First-principles data

At the M06 level, Cd2Ge2PAs3 (C2, no. 5) shows a computed minimum direct band gap of 1.169 eV. At the r2SCAN level, Ga2Al2N3P (Cm, no. 8) (under uniaxial strain of -2% in the [001] direction) shows a longest N–neighbour distance in the first coordination sphere of 2.111 Å and an average Poisson strain of 0.453 %. At the r2SCAN level, VCuZn2 (P4/mmm, no. 123) (remark: not the ground state; doubtful) shows an E_form of -0.01 eV/atom. According to PBEsol, Pt2In (P63/mmc, no. 194) (under biaxial strain of -2% in the (0001) plane) has a N(E) within ~0.2 eV of EF of 0.267 states/eV per atom, a strain energy of 19.04 meV/atom and an average in-plane normal stress (+ tensile, − compressive) of -9.509 GPa. At the PBEsol+DMFT level, IrCo4Ag3 (P3m1, no. 156) shows a largest persistent d-electron local moment in the paramagnet of 0.973 μ_B, a max. instantaneous d moment of 1.667 μ_B and a ratio of the quasiparticle effective mass to the band mass of 2.404. At the PET-OMat-S (machine-learned potential) level, Mn2FePt2CoAl2 (P-4m2, no. 115) shows a min. optical phonon freq. at Γ (imag. as negative) of 88.40 cm⁻¹. At the PET-OMat-S+D3(BJ) (machine-learned potential) level, Hf2SSe3 (P3m1, no. 156) shows a compression modulus of 40 GPa. At the MACE-MPA-0 (machine-learned potential) level, Ti3NO2 (P-3m1, no. 164) shows a V/N of 9.8 Å^3/atom. At the revTPSS level, Zr2FeSi3 (P63/mmc, no. 194) (remark: doubtful: it includes the strain energy of another functional's geometry) shows an E_form of -0.81 eV/atom. According to r2SCAN, CoPt7 (Fm-3m, no. 225) (nonmagnetic calculation) (remark: doubtful) has a ΔE vs. the FM-initialized calculation of 1357 meV per Co atom. At the PBEsol level, SrCuH4 (I4/mcm) shows a N(E) within ~0.4 eV of EF of 0.303 states/eV per atom. According to r2SCAN, Mo4Co3Ir3 (P3m1) has a ρ of 13.48 g/cm^3, a mean NN distance of 2.629 Å, a lattice parameter a of 2.719 Å, a c-axis length of 21.89 Å and an average nearest-neighbor distance at the 12-coordinate Ir site of 2.679 Å. According to PBEsol, Mg2Zn2S3Te (R3m, no. 160) has a computed electronic band gap of 0.19 eV. According to PET-OMat-S (machine-learned potential), NaCl3 (R-3m) (-0.5% uniaxial strain along [1-100]) has a V/N of 30.7 Å^3/atom. According to HSE06, CsCN5O2 (Cc) (on the lattice of RbCN5O2) has a computed minimum direct band gap of 4.444 eV. At the evGW@r2SCAN level, antimony pentachloride (P21/c, no. 14) shows a computed electronic band gap of 4.89 eV. According to LDA, carbon ditelluride (Cmce, no. 64) (at 0.5 gigapascals) has a V/N of 26.3 Å^3/atom. According to PET-OMat-S (machine-learned potential), CsTlRuBr6 (P4/nmm, no. 129) has an E_form of -0.93 eV/atom. According to r2SCAN, MgSn5O6 (P4mm, no. 99) (under biaxial strain of -1% in the (001) plane) has a harmonic mean of the directional hole effective masses of 1.210 m0. At the MACE-MPA-0 (machine-learned potential) level, NbTi2SiC4 (P3m1, no. 156) shows an E_form of -0.07 eV/atom. At the SevenNet-0 (machine-learned potential) level, NbSi2C3 (P3m1, no. 156) shows a V/N of 11.7 Å^3/atom. At the LDA level, Ag2Li2TiS4 (Aem2, no. 39) (remark: doubtful: it includes the strain energy of another functional's geometry) shows an E_form of -0.98 eV/atom. At the PBEsol level, CrTi2NbN4 (R3m) shows a N(E) within ~0.2 eV of EF of 0.405 states/eV per atom, a degree of spin polarisation around EF of -3.19 % and a highest spin magnetic moment among all atomic sites of 2.082 μ_B. At the r2SCAN+rVV10 level, BaPbRuGe2 (I4mm) shows a V/N of 23.6 Å^3/atom. According to revPBE0, C6H5N3OS (P21, no. 4) (at 6 gigapascals) has a computed minimum direct band gap of 4.031 eV. According to PBEsol, RuAsSe (P21) has an E_form of -0.47 eV/atom. At the r2SCAN level, In3Ga3P5As (P3m1, no. 156) shows a harmonic mean of the directional hole effective masses of 0.187 m0. At the r2SCAN level, V7Rh (I4/mmm, no. 139) (under biaxial strain of -3% in the (001) plane) shows an average in-plane normal stress (+ tensile, − compressive) of -11.98 GPa. At the r2SCAN level, Bi2SiN2O2 (P-3m1) shows a strong-absorption onset (α = 10 μm⁻¹) of 2.518 eV, a R(589 nm) of 24.16 %, a refractive index n (λ = 589 nm) of 2.904, an absorption index k at 589 nm of 0.273, a refractive index n (λ = 193 nm) of 1.949 and an absorption index k at 193 nm of 1.847. According to PBEsol+SOC, PdPt5Ge3 (Amm2, no. 38) has a N(E) within ~0.2 eV of EF of 0.222 states/eV per atom. At the r2SCAN+D3(BJ) level, HfTe2 (P63mc) (+1.6% biaxial strain in the (0001) plane) shows a strain energy of 4.059 meV/atom and an average in-plane normal stress (+ tensile, − compressive) of 1.385 GPa. At the r2SCAN+rVV10 level, Ta2CrFeRu2 (C2/m, no. 12) (remark: doubtful) shows a N(E) within ~0.2 eV of EF of 0.978 states/eV per atom, a degree of spin polarisation around EF of -21.26 % and a highest spin magnetic moment among all atomic sites of 2.486 μ_B.